{"formula": "K2CaC2O6", "sg": "R-3m, no. 166", "xc": "LDA", "hole effective mass (harmonic mean over directions) [m₀]": 2.015}
{"formula": "La2O2Se", "sg": "P-3m1", "case": "+1% biaxial strain in the (10-10) plane", "xc": "LDA", "hole effective mass (harmonic mean over directions) [m₀]": 0.911}
{"formula": "barium zirconium titanium oxide Ba3ZrTi2O9", "sg": "Pmm2, no. 25", "xc": "SCAN", "remark": "doubtful", "hole effective mass (harmonic mean over directions) [m₀]": 1.329}
{"formula": "Zn6SeTe5", "sg": "P3m1, no. 156", "case": "uniaxial strain ε = -2% along [1-100]", "xc": "PBEsol", "hole effective mass (harmonic mean over directions) [m₀]": 0.219, "energy relative to the unstrained structure [meV atom⁻¹]": 2.374, "longitudinal stress in uniaxial tension (+) or compression (−) [GPa]": -1.300}
{"formula": "calcium manganese oxide Ca3Mn2O7", "sg": "Cmcm, no. 63", "case": "(001)-plane biaxial strain: -2.4%", "xc": "PBEsol", "remark": "doubtful: the gap is so narrow that the bands may be inverted", "hole effective mass (harmonic mean over directions) [m₀]": 2.257}
{"formula": "ordered GeSe0.5Te0.5", "sg": "R-3m, no. 166", "xc": "PBE", "remark": "doubtful: the gap is so narrow that the bands may be inverted", "hole effective mass (harmonic mean over directions) [m₀]": 0.040}
{"formula": "ordered Zr0.25Ti0.75O2", "sg": "C222, no. 21", "case": "(010)-plane biaxial strain: +2.4%", "xc": "GFN1-xTB (tight binding)", "remark": "doubtful", "hole effective mass (harmonic mean over directions) [m₀]": 2.497}
{"formula": "Zr2O3S", "sg": "Pmm2, no. 25", "case": "(001)-plane biaxial strain: -1%", "xc": "PBE", "remark": "doubtful", "hole effective mass (harmonic mean over directions) [m₀]": 1.324}
{"formula": "cubic calcium titanate", "sg": "Pm-3m, no. 221", "xc": "PBEsol", "remark": "doubtful", "hole effective mass (harmonic mean over directions) [m₀]": 1.122}
{"formula": "IGZO", "sg": "R3m, no. 160", "case": "uniaxial strain ε = -1% along [11-20]", "xc": "PBEsol", "remark": "doubtful", "hole effective mass (harmonic mean over directions) [m₀]": 1.009}
{"formula": "lithium bismuth niobium oxide Li2BiNbO6", "sg": "R3, no. 146", "case": "(10-10)-plane biaxial strain: -2%", "xc": "PBE", "remark": "doubtful", "hole effective mass (harmonic mean over directions) [m₀]": 2.426}
{"formula": "CsH2PO4", "sg": "P21/m", "case": "+0.75% biaxial strain in the (001) plane", "xc": "PBE", "remark": "doubtful", "hole effective mass (harmonic mean over directions) [m₀]": 5.633}